{"compound": "(100)-oriented In₄GaP₃As₂ surface", "space_group": "#44", "system": "6.2 Å film", "method": "HSE06 hybrid DFT", "theoretical electronic band gap [eV]": 1.2}
{"compound": "MgZn₃STe₃", "space_group": "#6", "method": "CAM-B3LYP+SOC", "theoretical largest energy gap near the Fermi level [eV]": 3.833, "theoretical gap between the highest occupied and lowest unoccupied levels [eV]": 3.833}
{"compound": "IrRhZnSi", "space_group": "F-43m", "system": "neutral Zn-on-Si antisite, 64-atom cell", "method": "r2SCAN meta-GGA", "density of states within about 0.4 eV of the Fermi energy [states/eV per atom]": 0.380}
{"compound": "(11-20)-oriented Ga₂NAs surface", "space_group": "#160", "system": "3.6 Å film", "method": "WC", "electron affinity χ [eV]": 3.2}
{"compound": "Zn₈SSe₇", "space_group": "#160", "system": "neutral Zn interstitial, 48-atom cell", "method": "HISS", "theoretical largest energy gap near the Fermi level [eV]": 1.709, "theoretical gap between the highest occupied and lowest unoccupied levels [eV]": 1.157}
{"compound": "CsNbP₂O₈", "space_group": "#12", "method": "DFT (PBEsol)", "cell parameter a [Å]": 8.811, "unit cell dimension b [Å]": 5.259, "c-axis lattice parameter [Å]": 8.808}
{"compound": "(001)-oriented TiMoSi₄ surface", "space_group": "#12", "system": "14.1 Å film", "method": "r2SCAN meta-GGA", "average nearest-neighbor distance ⟨d_NN⟩ [Å]": 2.464, "extent of the slab's atomic coordinates along the surface normal [Å]": 12.64, "separation of the closest pair of atoms [Å]": 2.391}
{"compound": "Cs4Pd2TeSe3", "space_group": "Pm", "method": "r²SCAN+D3(BJ)", "hole conductivity effective mass (directional harmonic mean) [m_0]": 0.914}
{"compound": "Y₃Sc₂", "space_group": "#166", "system": "neutral Y vacancy (next to 3 Sc and 9 Y), 35-atom cell", "method": "SOGGA11", "density of states within about 0.4 eV of the Fermi energy [states/eV per atom]": 1.768}
{"compound": "MoCr₂", "space_group": "#227", "system": "W substitutional on Cr, 1 in 16", "method": "LAK", "remark": "doubtful: it includes the strain energy of another functional's geometry", "substitution energy [eV]": -0.1}
{"compound": "(100)-oriented GaMoO₄F surface", "space_group": "#129", "system": "13.6 Å film", "method": "r2SCAN meta-GGA", "electron affinity χ [eV]": 4.9}
{"compound": "(11-20)-oriented NaBeP surface", "space_group": "#187", "system": "3.7 Å film", "method": "HSE06 hybrid DFT", "average nearest-neighbor distance ⟨d_NN⟩ [Å]": 2.237, "extent of the slab's atomic coordinates along the surface normal [Å]": 3.083, "separation of the closest pair of atoms [Å]": 1.975}
{"compound": "Ti₄Mn₃Ir", "space_group": "#47", "method": "SevenNet-0 (machine-learned potential)", "Debye temperature from elastic wave velocities [K]": 419.6}
{"compound": "HfS₂Cl₂", "space_group": "#12", "method": "v2-sregTM", "E_onset (α = 10 μm⁻¹) [eV]": 3.506, "R(589 nm) [%]": 18.73, "real refractive index (589 nm)": 2.526, "589 nm extinction coefficient": 0.020, "real refractive index (193 nm)": 2.024, "193 nm extinction coefficient": 1.287}
{"compound": "alpha-MnO₂", "method": "DFT (PBEsol)", "remark": "not the ground state", "theoretical electronic band gap [eV]": 0.5, "measured": "band gap = 1.3 eV (α)"}
{"compound": "(010)-oriented Y₂CrMnO₆ surface", "space_group": "#14", "system": "8.5 Å film", "method": "r²SCAN+rVV10", "remark": "not the ground state; doubtful: it includes the strain energy of another functional's geometry", "surface energy σ [J m-2]": 1.6}